Computed values

According to DFT (LDA), MgGa2GeN4 [Pmm2, No. 25] has a frequency of the lowest Γ-point optical mode (negative values denote imaginary frequencies) of 141.3 cm-1.

According to vdW-DF-cx, YHTeSe [Pm, No. 6] has an average volume per atom of 26.5 Å^3/atom.

According to PET-OMat-S (machine-learned potential), TiRhAu [C2/c, No. 15] (lattice parameters set to TiRhCu values) (remark: without LO-TO splitting) has an ω_max(Γ) of 289 cm-1.

According to DFT-PBEsol, Cr2GaC [R3m] has a single-crystal elastic constant C13 of 131.1 GPa, a single-crystal elastic constant C33 of 377.7 GPa, a single-crystal elastic constant C44 of 146.7 GPa, a νH of 0.226, a longitudinal sound velocity vl (polycrystalline) of 7.404 km s⁻¹ and a transverse wave speed cT in a polycrystalline solid of 4.406 km s⁻¹.

At the PET-OMAD-S (machine-learned potential) level, Sr2CaPbS4 [P2/m, No. 10] (remark: without LO-TO splitting) shows an ω_max(Γ) of 249 cm-1.

According to DFT (r2SCAN), AgCuCdGeSe4 [I-4, No. 82] (remark: doubtful) has an average κL at 300 K of 1.395 W/(m·K), a basal-plane (⊥ c) lattice thermal conductivity at T = 300 K of 1.493 W/(m·K), a κL along the c axis at 300 K of 1.201 W/(m·K) and a directionally averaged lattice thermal conductivity at 300 K without isotope scattering of 1.403 W/(m·K).

According to non-SCC DFTB (tight binding), gamma-Si3N4 [Fd-3m] (+3% biaxial strain in the (111) plane) has a frequency of the lowest Γ-point optical mode (negative values denote imaginary frequencies) of -421.5 cm-1.

At the hybrid DFT (HSE06) level, Ga2Al3P3As2 [Imm2, No. 44] (lattice parameters set to Ga2Al3P3Sb2 values) shows a computed direct band gap of 2.083 eV.